| Crystal | Symmetry | Theory | Static dielectric constant | lab value |
|---|---|---|---|---|
| orthorhombic HZO | No. 50 | DFT (PBEsol) | 58.6 | Hf0.5Zr0.5O2 (alloy, mixed orthorhombic/tetragonal): static permittivity 61 (298 K, 10 nm ALD film, oxygen-deficient (0.1 s ozone dose), 1 kHz, zero bias, small-signal capacitance) |